First-principles data

Within PET-MAD-S 1.6 (machine-learned potential), cubic lanthanum aluminate (space group Pm-3m, #221) ([001]–[110] shear strain: +3.38%) is found to have a total energy per atom referenced to zero strain of 6.432 meV atom⁻¹ and a shear stress τ of 5.607 GPa.